First-principles data

Calculations on the reaction Si-H + H2O → Si-OH + H2 of one molecule with one Si-H bond in SiN:H (amorphous, H content 20 at.%, model Si₄₄N₆₂H₂₆) (one representative bond, length 1.47 Å, reacting Si center with 1 H and 3 N neighbors, departing H with 1 Si) with PBE0-D3(BJ) on r2SCAN+rVV10 geometries (remark: the glass is a bond-switching model) yield a computed band gap at Γ of the host cell before the molecule is added of 6.01 eV, a computed supercell band gap at Γ with the unreacted molecule nearby of 6.08 eV, a computed gamma-point energy gap of the simulation cell at the TS geometry of 5.99 eV and a computed E_g(Γ) of the product cell of 5.98 eV.
With PBE0-D3(BJ) on r2SCAN+rVV10 geometries, we obtain for the reaction Si-N + H2S → Si-SH + H-N of one molecule with one Si-N bond in a-Si₃N₄ (attack on Si bonded to 4 N, cleaving one typical 1.74 Å bond to N that links 3 Si, at 109° and 130° to that bond) (remark: a learned potential made the glass) a computed band gap at Γ of the host cell before the molecule is added of 4.89 eV and a computed supercell band gap at Γ with the unreacted molecule nearby of 4.83 eV.
With PBE0-D3(BJ) on r2SCAN+rVV10 geometries, we obtain for the reaction Si-O + H2O → Si-OH + H-O of one molecule with one Si-O bond in a-HfSiO₄ (for cleavage of one typical Si–O bond of length 1.61 Å, Si center bound to 4 O, departing O bound to 1 Si and 2 Hf, angles at O of 96° and 159° to the bond) (remark: a learned potential made the glass; the attacked bond doesn't fully break) a computed gamma-point energy gap of the simulation cell at the TS geometry of 6.59 eV and a computed E_g(Γ) of the product cell of 6.71 eV.
With PBE0-D3(BJ) on r2SCAN+rVV10 geometries, we obtain for the reaction Ti-O + H2O → Ti-OH + H-O of one molecule with one Ti-O bond in a-TiO₂ (site selected as typical, Ti–O distance 1.77 Å, first shell of 6 O for the attacked Ti and 2 Ti for the leaving O, Ti–O–Ti = 155°) (remark: a learned potential made the glass; the attacked bond doesn't fully break) a computed gamma-point energy gap of the simulation cell at the TS geometry of 4.88 eV and a computed E_g(Γ) of the product cell of 4.95 eV.